Rb3GaO3 (C2/m) | r2SCAN | per-atom electron population of the occupied O(2p) states: 5.2 | DOS-weighted average of E − E_VBM over occupied O 2p states: -0.98 eV